{"formula": "Zr3Sn(001)", "sg": "Cmcm", "case": "film thickness 7.7 Å", "xc": "HSE06", "workfunction [eV]": 4.03}
{"formula": "Zr2TiN(010)", "sg": "Immm", "case": "film thickness 8.1 Å", "xc": "vdW-DF3-opt2", "workfunction [eV]": 3.59}